Within r2SCAN meta-GGA, Chevrel-phase Mo3Te4 (+1.6% biaxial strain in the (11-20) plane) is found to have a calculated band-gap energy of 0.00 eV. As measured, unstrained Mo3Te4 (hR15, R-3) has a band gap of 0 eV (a metal, no gap).